r2SCAN+rVV10 run on NbIr(110) grown on cubic GeTe(110) finished: shortest nearest-neighbour distance across the interface = 2.51 Å, interfacial dipole = 0.13 eV